* CaPdAlSi$_{2}$ (I$\bar{4}$m2, No. 119): DFT (PBEsol) formation energy -0.7 eV/atom